compound & symmetry & system & theory & remark & result \\
\hline
GaAs & F$\bar{4}$3m, cubic & interstitial Li at the (111) extrinsic stacking fault, charge +1 & HSE06 on r2SCAN geometries (VASP) & not checked against measurements; uncertain by about 0.005 eV from the potential step across the fault & ΔE$_{seg}$ (most stable site in or adjacent to the polar fault vs. the side where the guest is lower in energy, < 0 if bound) -0.022 eV \\
amorphous 3:1:1 indium-gallium-zinc oxide & - & O atom (bonded to 3 In and 1 Ga at 1.87 to 2.35 Å), defect-free, quenched sample 4 & r2SCAN with semicore states & such values missed their lab check; a learned potential made the glass & oxygen-17 quadrupolar coupling C_Q -2.99 MHz \\
amorphous InGaZnO$_4$ with 6.9 OH groups per square nanometer & - & reaction O-AlMe(OiPr)* + H2O → O-Al(OH)(OiPr)* + CH4 (co-reactant's ligand exchange; following O-H* + AlMe2(OiPr) → O-AlMe(OiPr)* + CH4; the grafted Al is bonded to two O of the surface), 1.16 nm² cell & transition-state theory on r2SCAN+rVV10 & this method missed its lab check on barriers; one patch of a glass that a learned potential made & log10 of the rate coefficient in s⁻¹ for crossing the barrier out of the adsorbed state at 400 °C 3.5 \\
polar o-phase (Pca21) Hf$_{0.5}$Zr$_{0.5}$O$_2$ (010) film with 6 layers of metal ions and vacuum on both sides & - & polar axis c, Hf and Zr in alternate planes, with 1 × (O replaced by NH) on each face per 27 Å² cell & r2SCAN on r2SCAN+rVV10 geometries & not checked against measurements & surface energy per unit area (mean of both faces, relative to the crystal and free NH3 and H2O at 0 K) 2.7 J m-2; total energy referenced to the monoclinic (P21/c) bulk crystal and isolated NH$_3$ and H$_2$O at T = 0 K 791.4 meV per cation; polymorph energy of the bulk from which the slab was cut, measured from the monoclinic (P21/c) bulk 54.6 meV per cation; energy of reaction of the bare film with NH$_3$ to release H$_2$O, per O replaced by NH (exothermic if negative) 1.169 eV \\
Si0.5Ge0.5(100), with OH on each dimer's Si and H on its Ge, on alternate sides of the row & - & etch step (*Ge)(*GeH)(*Si)Si(OH) + HF(g) → (*GeH)(*Si)SiF(OH) + *GeH (HF breaking the Si-Ge back bond), at the Si that starts bonded to O at 1.66, Si at 2.36, Ge at 2.39 and Ge at 2.47 Å, whose 2.39 Å bond breaks, 1.22 nm² cell & RPBE//r2SCAN+rVV10 & not checked against measurements; one random arrangement of the alloy & adsorption energy E$_{ads}$ before reaction (negative = exothermic) -0.32 eV; ΔE (separated reactants → product) -0.19 eV \\
O DB back-bonded to one Si near SiO$_2$/Si(001), structure model 2 & - & 3.4 Å into the amorphous SiO2 from interface 2, total charge 0, reaction: O-H + H′2 → O-H′ + HH′ & HSE06 + transition-state theory with a kT/h prefactor & one path at one site in one model; this method missed its lab check & log10(k$_{forward}$ [s⁻¹]), ZPE included, at 125 °C -19.0; log10(k$_{forward}$ [s⁻¹]), ZPE included, at 400 °C -5.7; common logarithm of the zero-point-corrected back-reaction rate in s⁻¹ at 125 °C -19.4; common logarithm of the zero-point-corrected back-reaction rate in s⁻¹ at 400 °C -6.0 \\
gas-phase reaction Zr(NMe2)3(StBu) → Zr(NMe2)3(SH) + Me2C=CH2 & - & - & PBE0-D3(BJ) & not checked against measurements & enthalpy of reaction at 298 K 72.1 kJ/mol; entropy of reaction, ΔS$_{rxn}$ (T = 298 K, P = 1 bar) 199 J/(mol K) \\
clean TiN (100) facet & - & reaction Ru(tmm)(CO)3 → RuC7H6O3* (in which its C bonds to the surface's N; Ru(tmm)(CO)3 = tricarbonyl(trimethylenemethane)ruthenium), 1.16 nm² cell & r2SCAN+rVV10 & this method missed its lab check on barriers & activation barrier relative to the adsorbed state 0.61 eV; energy of the transition state with respect to the separated reactants -0.92 eV \\
As$_2$Se$_3$ & C2/m, monoclinic & W interstitial & r2SCAN+rVV10 with HSE06 band edges & a lower state may be missing; this method missed its lab check on levels & zero-phonon line (ZPL) for hole capture at q = 0 0.58 eV; d$_{FC}$ (hole capture, initial charge state 0) 0.18 eV; mean energy of the phonons coupled to hole capture by a centre of charge 0 18 meV; lower bound on the HR factor for hole capture at charge 0 9.9; classical energy barrier for hole capture by multiphonon emission at charge 0 0.22 eV; PL FWHM (300 K, hole capture, initial charge 0) 0.23 eV \\
N atom adsorbed on Mo(110) at a NH precoverage of 12.5 nm⁻² & - & 1.12 nm² cell & rev-vdW-DF2 & - & Bader charge on the adsorbate (net) -1.43 e; ΔΦ (after minus before adsorption) -0.01 eV; highest harmonic vibrational frequency of the adsorbate 725 cm^-1 \\
CoSi$_2$(111) (bare, Si-Co-Si termination) & - & - & PBEsol on r2SCAN+rVV10 geometries & - & vacuum work function 5.2 eV \\
Ta & Im$\bar{3}$m, cubic & Ni interstitial & PBEsol on r2SCAN geometries & not checked against measurements & heat of solution of Ni from bulk nickel 2.69 eV \\
an isolated pair of neutral Ne and Sc atoms & - & lowest electronic state found, head-on collision, by centre-of-mass energy & scalar-relativistic PBE0 & not checked against measurements & minimum approach distance at an energy of 1 eV 1.924 Å; minimum approach distance at an energy of 3 eV 1.642 Å; minimum approach distance at an energy of 10 eV 1.371 Å; minimum approach distance at an energy of 30 eV 1.116 Å; minimum approach distance at an energy of 100 eV 0.811 Å; minimum approach distance at an energy of 300 eV 0.590 Å \\
ReHfSi & P$\bar{6}$2m, hexagonal & r2SCAN structure & HSE06 + Boltzmann transport with a constant mean free path & not checked against measurements & transverse orbital magnetoresistance Δρ/ρ at Bλ = 100 T nm (averaged over three axes) 0.76 %; transverse orbital magnetoresistance Δρ/ρ at Bλ = 1000 T nm (averaged over three axes) 30 %; longitudinal orbital MR (three-axis average, field × mean free path = 100 T nm) 0.47 %; longitudinal orbital MR (three-axis average, field × mean free path = 1000 T nm) 12 % \\
amorphous HfO2 with 6.7 OH per nm² & - & tetrakis(dimethylamido)hafnium adsorbed on a full inhibitor layer of butanethiol (bound by BuSH + OH* → C4H9S* + H2O; 3.3 per nm²), 1.19 nm² cell & r2SCAN+rVV10 & not checked against measurements; one patch of a glass that a learned potential made & adsorption energy of the intact molecule, negative when bound -0.85 eV \\
diffusion of the Al interstitial or interstitialcy along the Σ5 (310)[001] symmetric tilt grain boundary in diamond-cubic Si & - & charge +1 & HSE06 & not checked against measurements; no finite-size charge correction & ΔE$_m$ ([001]) 0.49 eV \\
amorphous Si$_3$N$_4$ with 4.3 NH$_2$ and 4.3 NH per 100 Å² of surface & - & RuO4 adsorbed on a full inhibitor layer of benzotriazole (bound by benzotriazole + NH2* → C6H4N3* + NH3; 3.4 per nm²), 1.16 nm² cell, gas at 10 Pa & transition-state theory on rev-vdW-DF2//r2SCAN+rVV10 & not checked against measurements; one patch of a glass that a learned potential made; the slab has a lower form; with estimated vibrations & log10 θ$_{mol}$,eq (fractional, non-reactive) at 250 °C -7.3 \\
Al at the Σ9 (221)[1-10] symmetric tilt grain boundary in fcc Cu & - & substituting on the most compressed Cu site, one solute atom per 0.77 nm² & r2SCAN & this method missed its lab check & solute segregation energy, referenced to a substitutional site in bulk Cu (negative values favour segregation) 0.08 eV \\
the asymmetric 32° grain boundary (-3 -2 3)/(-1 -3 8) in θ-CuAl2 & - & - & r2SCAN & - & area-normalised excess volume 0.01 Å; shortest Al–Al interatomic distance 2.61 Å; closest Al-Cu approach 2.35 Å; shortest Cu–Cu interatomic distance 2.37 Å \\
polar orthorhombic (Pca21) HfO2 with Sc on 6.25% of the cation sites, compensating vacancies on 1.56% of the O sites and uncompensated vacancies on 1.56% of the O sites & - & stress-free, one quasi-random Hf30Sc2O62 cell, single domain, axis 1 the long one and 3 along the polarization as counted from fluorite & r2SCAN & not checked against measurements & C$_{44}$ 89 GPa; C$_{55}$ 85 GPa; C$_{66}$ 122 GPa \\
(10$\bar{1}$0) 180° domain wall in wurtzite MgSe & - & the zigzag inversion boundary IDB*, at -3% biaxial strain across the polar axis & LDA on r2SCAN+rVV10 geometries & not checked against measurements & domain wall energy density 103.7 mJ/m²; domain-wall migration barrier per unit area 241.4 mJ/m² \\
gas-phase reaction Al(CH3)3 + cyclo[NHSiH2NHSiH2] → Al(NHSiH2NHSiH2CH3)(CH3)2 & - & second reactant: a molecular model of a silazane ring of two Si; surface modeled: silicon nitride & ωB97X-D3(BJ) & the new group bends back onto the metal, which a surface may not allow & Hirshfeld atomic charge q(Al) in the product 0.48 e; Hirshfeld charge q(Si) at the product's reaction site 0.40 e \\
H-containing amorphous SiBCN (8 at.% H, simulated as Si$_{28}$B$_{24}$N$_{54}$C$_8$H$_{10}$) & - & reaction B-N + NH3 → B-NH2 + H-N of one molecule with one B-N bond, at one 1.45 Å bond picked as typical, with the attacked B bonded to 2 N and 1 C, and the leaving N to 1 B and 2 Si at angles of 104° and 116° to the bond & PBE0-D3(BJ) on r2SCAN+rVV10 geometries & barely checked against measurements; the glass is a bond-switching model; other bonds change too; this glass's gap and easiest reactions may be those of defects; probably about 0.2 eV too low, to judge by coupled cluster on molecules; includes the molecule's move from another atom, where it may react more easily; the attacked bond doesn't fully break & activation energy E$_a$ from the lowest-energy pre-reaction state at the bond 3.54 eV \\
F⁻-induced Ge–H bond scission in the SiGe model cluster Ge(SiH$_3$)F$_2$–H in water & - & 3 further explicit waters, etchant at 1 mol/L, associative path & ωB97M-V/C-PCM//B3LYP-D4 & this method missed its lab check; no saddle was found, so a constrained structure stands in for it; in ωB97M-V/SMD it lies below a neighboring minimum, so is no barrier from that side & first transition-state free energy referenced to the reactants at infinite separation (germanium–fluorine bond formation, 25 °C) 35.5 kJ/mol \\
gas-phase dissociation BiPh3 → BiPh2 + Ph & - & - & PBE0-D3(BJ)//ωB97X-D3(BJ) & not checked against measurements & bond dissociation energy (BDE) at 0 K 2.61 eV \\
N_O defect in a-In-Ga-Zn-O with a cation ratio of In:Ga:Zn = 4:1:1 & - & - & DD-PBE0 & a learned potential made the glass; not checked against measurements, and a related check on crystals missed; only 7 of 14 sites gave a value; the sites that gave a value needn't be typical & site-to-site standard deviation of the oxygen vacancy filling energy (from ½N$_2$, charge 0 → -1, E$_F$ at the conduction band minimum) 0.45 eV \\
Si$_2$CN$_4$ & Aea2, orthorhombic & Mg incorporated on the Si sublattice, with chemical potentials relative to the elements of -3.01 eV for Mg and -2.98 eV for Si & r2SCAN with HSE06 band edges + a polaron self-interaction correction & the host itself is unstable; the chemical potentials are unsure; not converged with the cell's size; not checked against measurements & ΔE$_f$(q = -1) with the Fermi energy at the VBM 5.42 eV \\
Ge (Fd-3m) with As on 0.463% of the Ge sites (2.0×10²⁰ cm⁻³) & - & periodic array of neutral dopants, at the undoped r2SCAN lattice, no spin-orbit coupling, conduction band edge taken at L & r2SCAN & not checked against measurements & E$_F$ − E$_C$ (rigid-band approximation, undoped host at the same electron concentration) 0.211 eV; electronic density of states at E$_F$ from the undoped band structure, rigidly filled with the same number of conduction electrons 1.6e+21 per eV per cm³ \\
gas-phase dissociative electron attachment e⁻ + Mo(NMe2)2 → Mo(NMe2) + NMe2⁻ & - & - & r2SCAN-D4//ωB97X-D3(BJ) & not checked against measurements & E$_{th}$ (thermochemical, 0 K) 2.62 eV \\
pristine Si–O bond near the a-SiO$_2$/a-InGaZnO$_4$ interface (structural model 2) & - & 2.1 Å into the amorphous SiO2 from interface 1, total charge 0, reaction: Si-O + HCl → Si-Cl + H-O & RPBE & one path at one site in one model; may include a change elsewhere in the stack; not checked against measurements & activation energy of the forward reaction 1.27 eV; back-reaction barrier, E$_b$,rev 0.42 eV; total-energy change from initial to final state 0.85 eV \\
4H-SiC(0001) surface whose top silicon atoms each carry one chemisorbed OH & - & N atom (in C8H25HfN4; bonded to H, 2 C and Hf; donating 2 H bonds to O) of reacted Hf(NMe2)4 (turned into C8H25HfN4 (with H from the slab, on O)), coverage 1.02 per nm² & r2SCAN ΔSCF on r2SCAN+rVV10 geometries & not checked against measurements; an idealized termination; other products may be lower & N 1s ΔBE (ref.: N bound to 2 C and 1 Hf in gaseous Hf[N(CH3)2]4) 2.01 eV; initial-state N 1s binding energy shift (vs. N bound to 2 C and Hf in gaseous TDMAH) 2.55 eV; final-state relaxation part of the N 1s chemical shift relative to N bonded to 2 C and one Hf in an isolated Hf(NMe2)4 molecule -0.54 eV \\
cyclo[CH(SiI2)CHCHCHCH] adsorbed on Si-terminated ZrSi2(021) (axes c < a < b) & - & - & rev-vdW-DF2 & this method missed its lab check; some starts fell apart, so it may be short-lived & formation energy ΔE$_f$ with respect to gaseous HI, SiH$_4$, CH$_4$ and H$_2$ 2.90 eV \\